Simulation summary

crystal; space group; case; method; remark; result
reaction Al(CH3)3* → Al(CH3)2* + CH3* on Al/Ni-terminated NiAl(110) precovered with 3.7 (Cp) per nm²; -; surface cell area 1.64 nm²; optB88-vdW//rev-vdW-DF2; "the same calculation in rev-vdW-DF2 missed its lab check on clean surfaces' barriers; the barrier may be too high, as the path starts above the reactants' lowest state; the saddle has no imaginary mode on a rigid slab; the saddle is mainly another motion than the bond's breaking"; transition-state level on the energy profile, with the gas-phase reactant as zero 0.37 eV
the aqueous oxidation of the Si-Si bond of Si(OH)2-Si on an edge of a ten-atom cage cut from silicon and capped with H, as on a (100) face (a cluster model of silicon) by H2O2; -; 3 further explicit waters, etchant at 1 mol/L, multistep oxidation; ωB97M-V/SMD//B3LYP-D4; this method missed its lab check; "Gibbs free energy barrier at 25 °C (largest rise from the reactants or any preceding minimum) 82.2 kJ mol⁻¹; lg(k/s⁻¹) per bond from Eyring theory at 25 °C and c(etchant) = 1 mol/L -1.6; dilute-limit log k at 25 °C (k = second-order Eyring rate constant per bond in M⁻¹ s⁻¹) -1.6"
amorphous In-Ga oxide (In:Ga = 1:1); -; "13 non-hydroxyl O atoms (those within 4 Å of the defect) at interstitial H (charge +1; as a hydroxyl; nearest metals In at 2.7 Å, In at 2.7 Å, In at 2.7 Å, Ga at 3.0 Å and In at 3.3 Å)"; r2SCAN; "not checked against measurements; a learned potential made the glass; without the cell's charged background, about 0.2 eV higher per unit of positive charge"; mean O 1s binding energy shift in the initial-state approximation, relative to the same atoms without the defect -0.02 eV
magnesium-doped HfO2 in the polar Pca2_1 phase, Mg on 3.12% of cation sites with compensating V_O on 1.56% of O sites; -; Hf31MgO63 SQS (one configuration), (111) film strained biaxially by +2%, collective polarization reversal, o-t-o path; HSE06 on r2SCAN+rVV10 geometries; "not checked against measurements; the tetragonal structure is distorted"; barrier height for polarization switching 49.6 meV per formula unit
diniobium carbide (Nb2C); Pnma; r2SCAN-optimized geometry with lattice parameters b < c < a; PBEsol + Boltzmann transport with a constant mean free path; the same calculation in r2SCAN missed its lab check; "apparent carrier conc. n_Hall at 295 K (from magnitude of avg. RH) 0.428 ×10²² cm⁻³; Hall mobility at 295 K divided by the mean free path in nm 3.85 cm²/(V s)"
gaseous TaCl4(OMe); -; name: tetrachloro(methoxo)tantalum; ωB97X-D3(BJ); -; widest Cl–Ta–O angle 173 deg
two-dimensional GeS monolayer with the SnS-type lattice; -; strained by +4% along zigzag and clamped along armchair, atoms relaxed from a polar structure; LDA; not checked against measurements; "armchair component of the 2D stress (tension taken as positive) 1.02 N/m; 2D stress in the zigzag direction (tensile positive) 2.13 N/m"
monoclinic ZrO2; P21/c; Os on Zr's site, in its lowest form at each charge; HSE06; "the supercell may bias an open shell's anisotropy; not checked against measurements"; "(+1/0) charge transition level above the VBM at -1.5% hydrostatic volume change 2.775 eV; (+1/0) charge transition level above the VBM at +1.5% hydrostatic volume change 2.776 eV; (+1/0) charge transition level above the VBM at -2% biaxial strain in the (001) plane 2.920 eV; (+1/0) charge transition level above the VBM at +2% biaxial strain in the (001) plane 2.693 eV; Fermi level above EV at which the stable charge state changes between +1 and 0, at -1% strain under uniaxial stress along [100] 2.798 eV; Fermi level above EV at which the stable charge state changes between +1 and 0, at +1% strain under uniaxial stress along [100] 2.736 eV"
a-InGaZnO4 cooled at a rate of 270 × 10¹² K/s; -; "Ga atom (bonded to 4 O; 3.47 Å from the defect) at an O vacancy (charge +2; the missing O was bonded to 1 In, 1 Ga and 1 Zn; nearest metals Zn at 2.1 Å, In at 2.5 Å, Ga at 3.0 Å, Ga at 3.1 Å and Ga at 3.5 Å)"; HSE06 on r2SCAN geometries; "such values missed their lab check; a learned potential made the glass"; NQCC C_Q for Ga-71 -23.7 MHz
reaction Rh(C2H4)2(g) → Rh(C2H4)(g) + C2H4(g); -; -; ωB97M-V//ωB97X-D3(BJ); not checked against measurements; ΔE_diss(0 K) 1.37 eV
As substituting for one Cu atom at a depth of 5.4 Å in Cu(100); -; -; rev-vdW-DF2; -; "perpendicular height of arsenic measured from the outermost atoms of the clean surface -5.32 Å; distance of As from the ideal lattice position 0.03 Å; shortest As–Cu distance 2.58 Å; Bader effective charge of As -0.24 e; max. host atom displacement 0.09 Å"
B2 ScAl; Pm-3m; -; RPBE + Boltzmann transport; the same calculation in r2SCAN missed its lab check; "resistivity due to electron-phonon scattering at 295 K 16.8 μΩ cm; resistivity due to electron-phonon scattering at 373 K 21.9 μΩ cm; resistivity due to electron-phonon scattering at 673 K 41.7 μΩ cm"